Calculated properties

* gaseous ReF2: ωB97M-V//PBE0-D3(BJ) energy of the quartet relative to the sextet 26.6 kJ/mol, energy of the broken-symmetry doublet relative to the sextet 51.8 kJ/mol
* gaseous WF: PBE0-D3(BJ) energy of the quartet relative to the sextet 62.4 kJ/mol
* gaseous Mn(hfac)2, hfac: hexafluoroacetylacetonato: ωB97M-V//PBE0-D3(BJ) energy of the quartet relative to the sextet 100.3 kJ/mol